* Ti$_{2}$GeSi$_{3}$ (space group Pmmn), 300 K: r2SCAN meta-GGA median phonon group velocity (heat-carrying modes, minimum-κ direction) 3.2 km/s, median relaxation time of heat-carrying phonons along the lowest-κ direction 23 ps
* silver ditungstate (space group P$\bar{1}$), hole-type charge carriers: r2SCAN + SOC thermoelectric power at 900 K and a carrier density of 1e+18 cm⁻³ 768 μV/K, thermoelectric power at 900 K and a carrier density of 1e+19 cm⁻³ 571 μV/K, thermoelectric power at 900 K and a carrier density of 1e+20 cm⁻³ 372 μV/K, thermoelectric power at 900 K and a carrier density of 1e+21 cm⁻³ 174 μV/K